When vacancy-mediated migration of Cd in Ta2C in P-3m1, No. 164 (on Ta's site, paired with a vacancy of Ta) is calculated with optB86b-vdW on r2SCAN geometries (remark: not checked against measurements), the vacancy–solute binding energy, positive for attraction is 1.13 eV.
We ran HSE06 on r2SCAN geometries on an H atom (neighbours Ga at 1.67 Å (which has 3 O), Ga at 1.73 Å (3 O); nearest O at 2.73 and 2.80 Å) at an O vacancy holding two H (charge +2; as one H on metal and a hydroxyl; the missing O was bonded to 3 Ga; nearest metals Ga at 1.8 Å, Ga at 1.8 Å, Ga at 2.5 Å, Ga at 3.3 Å and Ga at 3.4 Å) in amorphous Ga-Zn-O with Ga:Zn = 5:1 (remark: such values missed their lab check, which had only other elements; a learned potential made the glass) and found that its electric quadrupole coupling constant C_Q of the ²H nucleus is 0.080 MHz and its electric field gradient asymmetry parameter is 0.24.
We ran r²SCAN on C-on-Si substitution at the tetragonal-MoSi2(110)/Ru(0001) coincidence interface (substituting on the most compressed Si site, one solute atom per 1.24 nm², matched at 7:19 surface cells, rotated by 4.2°, Ru strained by 1.6% and 1.3%) (remark: not checked against measurements; an idealized interface, with no sites tried inside the Ru) and found that its energy of the segregated solute minus that of the solute on a substitutional site in bulk MoSi2 is -0.51 eV.
When an ordered monolayer of the thiol C8H18S (R-SH → RS* + ½ H2, R = octyl) on bare CoSi2(111), ending in a Si-Co-Si trilayer (3.28 molecules per nm², 2 per cell) is calculated with r2SCAN+rVV10 on rev-vdW-DF2 geometries (remark: not checked against measurements), the energy of reaction per attached molecule starting from the unfunctionalised substrate and the gas (negative if downhill) is -2.19 eV and the surface work function prior to functionalisation is 5.34 eV.
We ran r2SCAN+rVV10 on rescaled r2SCAN geometries on one oxygen atom captured by a single vacancy in Re in P6_3/mmc, No. 194 (O next to 3 Re) (remark: not checked against measurements) and found that its binding energy Eb between the vacancy and the O interstitial (zero-point vibrations omitted, positive if binding is favourable) is 2.20 eV and its vacancy trap binding energy for the oxygen interstitial (attraction positive, r2SCAN ZPVE included) is 2.23 eV.
When an ordered monolayer of the amine C12H27N (R-NH2 → RNH2*, R = dodecyl) on pristine tetragonal W2N (001), isostructural with β-Mo2N (5.46 molecules per nm², 1 per cell) is calculated with r2SCAN+rVV10 on rev-vdW-DF2 geometries (remark: not checked against measurements; the uncoated surface has a lower, rebuilt form), the energy of reaction per attached molecule starting from the unfunctionalised substrate and the gas (negative if downhill) is -2.31 eV.
We ran r²SCAN on an O atom (bonded to 2 Ga and 1 Zn at 1.85 to 1.97 Å) in amorphous Ga-Zn-O with Ga:Zn = 2:1 (defect-free, quenched sample 5) (remark: such values missed their lab check; a learned potential made the glass) and found that its C_Q (e²qQ/h) of ¹⁷O is 5.24 MHz and its electric field gradient asymmetry parameter is 0.14.
We ran r2SCAN-D4/SMD//B3LYP-D4 on OH⁻ attack on an Al(OH)2(H2O)-NH2 cluster representing AlN with Al–N bond rupture in aqueous medium (3 further explicit waters, etchant at 1 mol/L, hydrolysis) (remark: this method missed its lab check; the metal has fewer neighbors than in many solids, so may react far more easily than its film; the metal may hold too few waters; ωB97M-V's barriers on metals are below measured ones) and found that its Gibbs free energy of activation ΔG‡ at 25 °C for the greatest climb from the reactants or any previously reached minimum is 7.4 kJ mol⁻¹ and its base-10 logarithm of the per-bond Eyring rate in s⁻¹ at 25 °C and an etchant concentration of 1 mol L⁻¹ is 11.5.
When a C atom (in C2H6N; bonded to 3 H and N; 1.7 Å above the adsorbate-free surface's top heavy atom) of reacted Ti(NMe2)4 (split into C6H18N3Ti (on N and Si) and C2H6N (on Si)) on bare β-Si3N4(0001) (coverage 0.67 per nm²) is calculated with r2SCAN ΔSCF on r2SCAN+rVV10 geometries (remark: not checked against measurements; the surface is metastable, as it has a lower form; other products may be lower), the core-level C 1s binding-energy shift relative to C bonded to 3 H and N in gaseous Ti(NMe2)4, a mean over 8 such atoms is -0.44 eV, the initial-state part of the C 1s shift (relative to C bonded to 3 H and N in gaseous Ti(NMe2)4, a mean over 8 such atoms) is 0.66 eV and the final-state (screening) part of the C 1s shift (relative to C bonded to 3 H and N in gaseous Ti(NMe2)4, a mean over 8 such atoms) is -1.10 eV.
We ran RPBE on rescaled r2SCAN geometries on an added helium atom in amorphous Ti35Si22N43 (in one cell, at the highest saddle of the easiest endless path, with nearby atoms N 1.99, Ti 1.99, N 2.03, Ti 2.30, Ti 2.43 Å away, without zero-point energy) (remark: not checked against measurements; for H in metallic glasses such barriers are mostly above the measured ones; a learned potential made the glass) and found that its permeation activation energy per atom relative to He gas is 2.76 eV.
We ran RPBE//rev-vdW-DF2 on Co(CO) on the Al/Co-terminated (110) surface of CoAl at an initial AlCl coverage of 5.5 nm⁻² (0.91 nm² cell) (remark: the same calculation in rev-vdW-DF2 missed its lab check on clean surfaces) and found that its formation energy relative to Co(s), CH4(g), H2O(g) and H2(g) is 1.56 eV and its change in E_ads with respect to the pristine surface (positive = less strongly bound) is -0.55 eV.
We ran HSE06 on r2SCAN geometries on an In atom (bonded to 6 O at 2.07 to 2.26 Å) in amorphous In-Ga-O with In:Ga = 2:1 (defect-free, quenched sample 7) (remark: such values missed their lab check, which had only other elements; a learned potential made the glass; the sign means little, as η is near 1) and found that its ¹¹⁵In quadrupolar coupling constant C_Q is 151 MHz.